Calculations on Y₂Pt₄PbGe [P-3m1] (SL with (m, n) = (1, 1)) with optB88-vdW (remark: doubtful: it includes the strain energy of another functional's geometry) yield a formation enthalpy of -0.87 eV/atom. Calculations on LaAlTe₂ [Pm] with vdW-DF-C09 yield a formation enthalpy of -1.11 eV/atom. Calculations on ZnSnGePBi [P1] with GGA-PBEsol yield a formation enthalpy of 0.10 eV/atom. Calculations on TaCo3 [I4/mmm] with r²SCAN (remark: doubtful: it includes the strain energy of another functional's geometry) yield a formation enthalpy of -0.01 eV/atom. With GGA-PBEsol, we obtain for TiFeIrAl [F-43m] a formation enthalpy of -0.83 eV/atom. With GGA-PBEsol, we obtain for LiNbFeSn [F-43m] a formation enthalpy of -0.27 eV/atom. Calculations on a sheet of ZrSeHI with rev-vdW-DF2 yield a formation enthalpy of -1.06 eV/atom. With PET-OMat-S (machine-learned potential), we obtain for Mg₂YSiGe [Cmme] (SL with (m, n) = (2, 2)) a formation enthalpy of -0.41 eV/atom. Calculations on Nb₂SiC [P6₃/mmc] with SCAN yield a formation enthalpy of -0.61 eV/atom. Calculations on PdSn [Pnma] with optB88-vdW (remark: doubtful: it includes the strain energy of another functional's geometry) yield a formation enthalpy of -0.51 eV/atom. With rSCAN, we obtain for MoAl₅ [P6₃22] a formation enthalpy of -0.27 eV/atom. With GGA-PBEsol, we obtain for BaSrCaMgCd₂Sb₂As₂ [Cm] (SL with (m, n) = (1, 1)) a formation enthalpy of -0.79 eV/atom. With HSE, we obtain for PtGeO [Pca21] a formation enthalpy of -0.88 eV/atom. With GGA-PBEsol, we obtain for Mg₄TiIn [Amm2] a formation enthalpy of 0.07 eV/atom. With RPA@r2SCAN, we obtain for NiAu₂Zn [P4/mmm] a formation enthalpy of -0.17 eV/atom. With TPSS, we obtain for HfIr [P4/mmm] a formation enthalpy of -0.91 eV/atom. Experiment gives HfIr (phase not stated) a formation enthalpy of -196.1 kJ/mol (crystal structure not reported). Calculations on Sn₂Ge₂SeSTe₂ [Pm] (SL with (m, n) = (1, 1)) with HSE yield a formation enthalpy of -0.20 eV/atom. Calculations on La₂AgAuIn₆ [P4mm] (SL with (m, n) = (1, 1)) with HSE yield a formation enthalpy of -0.53 eV/atom. With r²SCAN, we obtain for Mg₂Rh₂Ga₃ [C2/m] a formation enthalpy of -0.57 eV/atom. Calculations on ScGaGeTe [P21/m] (2 + 2 superlattice) with PET-OMat-S (machine-learned potential) yield a formation enthalpy of -0.47 eV/atom. With HSE, we obtain for La2Ni2Sn2SiGe [Amm2] (1 + 1 superlattice) (remark: doubtful: it includes the strain energy of another functional's geometry) a formation enthalpy of -0.80 eV/atom. Calculations on ZrNi₂Ge₂ [I4/mmm] with r2SCAN-L (remark: doubtful: it includes the strain energy of another functional's geometry) yield a formation enthalpy of -0.52 eV/atom. With MACE-MPA-0 (machine-learned potential), we obtain for A15 V3Ga [Pm-3n] a formation enthalpy of -0.19 eV/atom. Calculations on Cu₃Li [Pm-3m] with SCAN+rVV10 yield a formation enthalpy of -0.02 eV/atom. With GGA-PBEsol, we obtain for ReSSe [F-43m] a formation enthalpy of -0.53 eV/atom. With PBEsol+D3, we obtain for sodium metasilicate (Na₂SiO₃) [Cmc2₁] (remark: doubtful: it includes the strain energy of another functional's geometry) a formation enthalpy of -2.40 eV/atom. In experiments on it, the formation enthalpy is -363 kcal/mol (298 K). With r²SCAN, we obtain for La₂AuZnSi₂ [P-6m2] a formation enthalpy of -0.83 eV/atom. Calculations on Sr₂MgH₆ [P-3m1] with PET-OMat-S (machine-learned potential) yield a formation enthalpy of -0.46 eV/atom. Calculations on ZrTiPt₂Ni₂Cd₂ [P-4m2] (SL with (m, n) = (1, 1)) with LDA (remark: doubtful: it includes the strain energy of another functional's geometry) yield a formation enthalpy of -0.48 eV/atom. With PET-MAD-S 1.6 (machine-learned potential), we obtain for Hf₄GaGe [P4/nbm] (SL with (m, n) = (1, 1)) a formation enthalpy of -0.62 eV/atom. Calculations on Pd₂Ga₃ [P-3m1] with r2SCAN+rVV10 (remark: doubtful: it includes the strain energy of another functional's geometry) yield a formation enthalpy of -0.55 eV/atom. With r²SCAN, we obtain for HfCu₃ [Pm-3m] a formation enthalpy of 0.12 eV/atom.